O interstitial in amorphous In-Ga-Zn-O (In:Ga:Zn = 1:4:1), at a site where it rests at charge 0 as a peroxide ion, with O bonded to Ga at 1.89 Å, In at 2.11 Å, and O bonded to Ga at 1.94 Å, Zn at 2.10 Å, Fermi level at the conduction band minimum, against ½O2
functional: DD-PBE0
remark: a learned potential made the glass; not checked against measurements, and a related check on crystals missed; one site in one model
ΔE_f (charge 0): 1.06 eV
ΔE_f (charge -2): -2.53 eV

CH3C(CH)C(CH2)CH2_ads on ruthenium (10-15)
functional: optB88-vdW//rev-vdW-DF2
remark: the same calculation in rev-vdW-DF2 missed its lab check
formation energy ΔE_f with respect to gaseous CH4 and H2: 3.69 eV

fluorine incorporated in place of oxygen in an amorphous oxide of In, Ga and Zn in the atomic ratio 2:3:1, on a threefold O site with Ga (1.84, 1.87 Å) and In (2.07 Å) neighbors in the defect-free host, Fermi energy at the conduction band edge, with respect to ½F2 and ½O2
functional: HSE06
remark: a learned potential made the glass; not checked against measurements; one site in one model
ΔE_f (charge +1): -0.35 eV

nitrogen incorporated in place of oxygen in an amorphous oxide of In, Ga and Zn in the atomic ratio 5:1:6, O site, original bond lengths 1.84 Å (Ga), 2.06 Å (In), 2.16 Å (In), Fermi energy at the CBM, relative to ½N2 and ½O2
functional: DD-PBE0
remark: a learned potential made the glass; not checked against measurements, and a related check on crystals missed; one site in one model
ΔE_f (charge +1): 6.09 eV
ΔE_f (charge -1): 3.64 eV

Ni(CH2CHCH2)Cp adsorbed on Al/Ni-terminated NiAl(110)
functional: optB88-vdW//rev-vdW-DF2
remark: the same calculation in rev-vdW-DF2 missed its lab check
formation energy (against Ni(CH2CHCH2)Cp(g)): -0.69 eV
reaction energy of formation from solid nickel, gaseous CH4 and gaseous H2: 9.11 eV

interstitially incorporated N2 molecule in amorphous indium-zinc oxide (In:Zn molar ratio of 1:1), average over void-adjacent sites, E_F = E_C, referenced to gas-phase N2
functional: DD-PBE0
remark: a learned potential made the glass; not checked against measurements; without dispersion
ΔE_f (charge 0): 1.75 eV

interstitial O near the interface of amorphous Al2O3 on bixbyite In2O3(001), 1.9 Å into the amorphous Al2O3 from interface 2, bonded to 2 Al + 1 In at charge +2, bonded to 4 Al at charge -2, Fermi level at the VBM of bixbyite In2O3, against O2 molecules
functional: r2SCAN
remark: one site in one model; the defect moves or rebonds away from this site; its depth differs with its charge; not checked against measurements
ΔE_f, charge state +1: 0.73 eV
ΔE_f, charge state -1: 2.61 eV

SiH2I adsorbed on Si-terminated NbSi2(10-12)
functional: r2SCAN+rVV10//rev-vdW-DF2
remark: the same calculation in rev-vdW-DF2 missed its lab check; a bond is so stretched that an adsorbate may be little more than its pieces
formation energy relative to SiH4(g), HI(g) and H2(g): -2.06 eV

Al(C2H5) on Al-terminated RuAl(100)
functional: rev-vdW-DF2
remark: this method missed its lab check
reaction energy of formation from solid aluminum, gaseous CH4 and gaseous H2: 1.75 eV

Ta(HN(CH3)2)(NH2) adsorbed on N-terminated ε-TaN(10-11)
functional: r2SCAN+rVV10//rev-vdW-DF2
remark: the same calculation in rev-vdW-DF2 missed its lab check
formation energy w.r.t. Ta(s) + CH4(g) + NH3(g) + H2(g): -0.31 eV

CH3N(C)CHCHN(CH2)CH2 adsorbed on Ni-terminated δ-Ni2Si(100) (axes b < a < c)
functional: r2SCAN+rVV10//rev-vdW-DF2
remark: the same calculation in rev-vdW-DF2 missed its lab check
formation energy relative to CH4(g), NH3(g) and H2(g): 8.19 eV

C2 adsorbed on Co(0001)
functional: r2SCAN+rVV10//rev-vdW-DF2
remark: the same calculation in rev-vdW-DF2 missed its lab check
formation energy ΔE_f with respect to gaseous CH4 and H2: 3.74 eV